With ωB97M-V//r²SCAN+rVV10, we obtain for the reaction Cl* + Hf(OtBu)4 → OtBu* + HfCl(OtBu)3 (Hf(OtBu)4 = tetrakis(tert-butoxo)hafnium) on m-HfO2(-111) with surface chlorine in both bridging (6.9 nm⁻²) and terminal (2.3 nm⁻²) positions (1.31 nm² surface unit cell) (remark: r2SCAN+rVV10 missed its lab check on barriers; a higher saddle may lie on the way; crowded by its periodic images; includes the strain of a crowded layer) a barrier height measured from the adsorbed state of 2.19 eV and an apparent activation energy relative to the separated reactants of 1.05 eV. Calculations on the reaction [C4H9O3P]H* + HfI4 → [C4H9O3P]HfI3* + HI at a full inhibitor layer of butylphosphonic acid (bound by BuPO3H2 → PC4H10O3* + ½ H2; 5.4 per nm²) on bare Cu(111) (1.48 nm² cell) with r²SCAN+rVV10 (remark: not checked against measurements; from a constrained structure, not a true saddle) yield an apparent activation energy relative to the separated reactants of 3.43 eV and a barrier height measured from the adsorbed state of 3.81 eV. With optB88-vdW//r²SCAN+rVV10, we obtain for the reaction Ru(C6H6)(chd) → C12H13Ru* + H* (by C-H scission; Ru(C6H6)(chd) = (benzene)(1,3-cyclohexadiene)ruthenium) on TiN(111) with a full monolayer of O at the next-layer N lattice sites and 1/3 ML H bonded to O (0.93 nm² surface unit cell) (remark: r2SCAN+rVV10 missed its lab check on barriers; a higher saddle may lie on the way; a structure isn't fully relaxed; other bonds change too) a barrier height measured from the adsorbed state of 2.88 eV and an apparent activation energy relative to the separated reactants of 1.83 eV. With transition-state theory on optB88-vdW//r²SCAN+rVV10, we obtain for the reaction [C4H9O3P]H* + Hf(NMe2)4 → [C4H9O3P]Hf(NMe2)3* + HNMe2 (Hf(NMe2)4 = tetrakis(dimethylamido)hafnium) at a full inhibitor layer of butylphosphonic acid (bound by BuPO3H2 → PC4H10O3* + ½ H2; 5.4 per nm²) on bare Co(0001) (1.47 nm² cell, gas at 10 Pa) (remark: not checked against measurements; a structure isn't fully relaxed; from a constrained structure, not a true saddle; with estimated vibrations) an Arrhenius activation energy Ea with the adsorbed state as initial state, T = 250 °C of 4.62 eV, a log10 of the first-order rate constant for reaction of the adsorbed species, in s⁻¹, at 250 °C of -34.6 and a log10 of the reaction probability per surface collision at 250 °C of -47.3. With transition-state theory on HSE06-D3(BJ)//r²SCAN+rVV10, we obtain for the reaction Ru(CO)3(dmbd·H)* + H2 → RuH(CO)3* + dmbd·H2 on amorphous WO3 with 4.1 OH per nm² (a model of tungsten's native oxide), carrying the product of O-H* + Ru(dmbd)(CO)3 → O-Ru(CO)3(dmbd·H)* (10 Pa gas pressure, 1.46 nm² cell) (remark: not checked against measurements; a higher saddle may lie on the way; one patch of a glass that a learned potential made) an Arrhenius activation energy Ea with the adsorbed state as initial state, T = 250 °C of 0.93 eV, a log10 of the first-order rate constant for reaction of the adsorbed species, in s⁻¹, at 250 °C of 3.1, a log10 of the reverse rate constant in s⁻¹ at 250 °C of 6.3 and a log10 of the reaction probability per surface collision at 250 °C of -9.4. Calculations on the reaction WF6 → WF5* + F* on bare W(110) (1.13 nm² cell) with RPBE//r²SCAN+rVV10 (remark: r2SCAN+rVV10 missed its lab check on barriers) yield an apparent activation energy relative to the separated reactants of -0.24 eV. With optB88-vdW//r²SCAN+rVV10, we obtain for the reaction O-H* + Ru(tmm)(CO)3 → O-Ru(CO)3(tmm·H)* (Ru(tmm)(CO)3 = tricarbonyl(trimethylenemethane)ruthenium) at a full inhibitor layer of (dimethylamino)dimethyl(3,3,3-trifluoropropyl)silane (bound by SiMe2(C2H4CF3)(NMe2) + H* → SiC5H10F3* + C2H7N; 2.1 per nm²) on amorphous SiO2 surface with an OH density of 4.1 nm⁻² (1.45 nm² surface unit cell) (remark: not checked against measurements; from a constrained structure, not a true saddle; one patch of a glass that a learned potential made; the slab has a lower form) an apparent activation energy relative to the separated reactants of 0.74 eV, a barrier height measured from the adsorbed state of 1.58 eV and a transition-state energy difference between the inhibited and uninhibited surfaces (inhibited − uninhibited, each at its best site) of 0.84 eV. With transition-state theory on HSE06-D3(BJ)//r²SCAN+rVV10, we obtain for the reaction [C8H17O3P]H* + MoO2Cl2 → [C8H17O3P]MoO2Cl* + HCl at a full inhibitor layer of octylphosphonic acid (bound by OctPO3H2 + NH2* → PC8H18O3* + NH3; 4.3 per nm²), less one molecule per cell, on amorphous Si3N4, surface groups: 4.3 NH2/nm² + 4.3 NH/nm² (10 Pa gas pressure, 1.16 nm² cell) (remark: not checked against measurements; a chelated product may be lower; an unconfirmed saddle; its edge-sharing tetrahedra may be unusually reactive; one patch of a glass that a learned potential made; the reference layer relaxed to a lower form; the separated products may be too high; the slab has a lower form; with estimated vibrations) a log10(r_net / s⁻¹) per site at 250 °C, competing reactions neglected of -0.5, a log10(r_net / s⁻¹) per site at 400 °C, competing reactions neglected of -0.6 and a log10(r_net / s⁻¹) per site at 550 °C, competing reactions neglected of -0.6.